DFT results

| crystal | symmetry | case | functional | result |
|---|---|---|---|---|
| ScCo2Sr2N3 | #63 | - | DFT (r2SCAN) | ΔH_f -0.8 eV atom⁻¹ |
| V4MgO5 | #87 | - | hybrid DFT (HSE06) | mean AM spin splitting at the HSE06 level 0.108 eV |
| Rb4PtC2I2 | C2/m | light: sun, lifetime: 1, gap: HSE06, bands: semilocal | HSE06, with r²SCAN's spin-orbit correction | calculated band-gap energy (E_g) in the PV cell 1.49 eV |
| Ti3MnN3 | #129 | - | DFT (r2SCAN) | shear modulus G 163 GPa; elastic modulus 394 GPa |
| In5ScO4 | #147 | - | DFT (r2SCAN) | net magnetization 0.0 μB per atom |
| BiCu2InTe4 | I-4 | - | r²SCAN+rVV10 | net magnetization 0.0 μB per atom |
| Sn2Al2BeN4 | #156 | - | r²SCAN+rVV10 | average volume per atom 13 A^3/atom |
| MnRuO7S | #2 | - | r²SCAN+U+rVV10 | density ρ 3.61 g/cm3; decomposition energy (negative if stable) 69 meV per atom |
| Tc4Cu3CaO12 | #204 | - | r²SCAN+U | K_0 229 GPa |
| BeBH4 | C2/m | - | DFT (r2SCAN) | first-step weight loss due to H2 release 4.93 % |
| Fe2TiSi | Fm-3m | no spin | DFT (r2SCAN) | density ρ 6.93 g/cm3; cohesive energy 5.20 eV atom⁻¹ |
| Sc6Si | #63 | - | DFT (r2SCAN) | calculated bandgap energy 0.0 eV |
| BiAuSc2O6 | C2/m | - | r²SCAN+rVV10 | ΔH_f -2.4 eV atom⁻¹ |
| GaCuO3 | #11 | - | DFT (r2SCAN) | average volume per atom 11 A^3/atom |
| MoYO3 | #62 | - | DFT (r2SCAN) | density ρ 6.37 g/cm3; decomposition energy (negative if stable) 148 meV per atom; cohesive energy 6.46 eV atom⁻¹ |
| PtK3I | #187 | - | r²SCAN+rVV10 | ΔH_f -0.6 eV atom⁻¹ |